Q: What does PBEsol give for PbFCl-type zirconium oxide sulfide (+3% strain along [110], no Poisson relaxation) (remark: doubtful)?
A: The static dielectric constant is 24.

Q: What does PBEsol give for Ba2ZrSnO6 (P4/mmm)?
A: The static dielectric constant is 34.

Task: estimate the LDA result for w-boron nitride (P63mc) (+3% (0001) biaxial strain).
Answer: static dielectric constant 7
Measurements on unstrained BN (phase not stated) find a static permittivity of 4.1 (298 K).

Task: estimate the PBE result for lead metaantimonate (P-31m).
Answer: static dielectric constant 17

Task: estimate the PBE result for AlGa2P2As (P3m1) (remark: doubtful).
Answer: static dielectric constant 13

Q: What does PBE give for ordered AlAs0.5Sb0.5 (P-4m2) (remark: doubtful)?
A: The static dielectric constant is 13.

Q: What does r2SCAN give for perovskite sodium magnesium trifluoride (Pnma) (+1.5% (001) biaxial strain)?
A: The static dielectric constant is 7.

Task: estimate the PBEsol result for antifluorite rubidium sulphide (1 GPa).
Answer: static dielectric constant 6